hafnium oxide (HfO2) [Pca21, No. 29], oxygen-site fluorine paired with hafnium-site magnesium by PBE0 → pair binding energy (F(O)^{•} + Mg(Hf)′′ -> (F(O)–Mg(Hf))′, positive if bound) 0.92 eV, pair binding energy (F(O)′ + Mg(Hf)′′ -> (F(O)–Mg(Hf))′′′, positive if bound) 0.41 eV